Simulation summary

Task: estimate the HSEsol result for BaZn$_2$AlGa$_4$ [Immm, orthorhombic] (remark: doubtful: it includes the strain energy of another functional's geometry).
Answer: mixing enthalpy with respect to Immm BaZn$_2$Al$_5$ and Immm BaZn$_2$Ga$_5$ -8.771 meV/atom